Crystal  Case  Functional  Remark  Log10 of the uptake rate on Ru(0001) over that on SiOCH (150 °C)  Log10 of the uptake rate on Ru(0001) over that on SiOCH (250 °C)  Log10 of the uptake rate on Ru(0001) over that on SiOCH (350 °C)
bare Ru(0001) versus methylated amorphous SiO2 (a model of SiOCH), with 2.8 Si-CH3 and 1.4 OH per nm²  initial uptake of dicarbonyl(cyclopentadienyl)cobalt after the inhibitor acetylacetone (enol) (100 Pa; a layer with a one-molecule gap in each cell wherever it stays), precursor at 10 Pa  transition-state theory on rev-vdW-DF2//r²SCAN+rVV10 (no better than guessing on published processes)  this method missed its lab check on sticking probabilities; first steps on ideal surfaces, not a film's selectivity; one patch of a glass that a learned potential made; the slab may have a lower form; this approach missed its lab check on selectivity; uptake on Ru(0001) is rough  18.3  15.6  13.8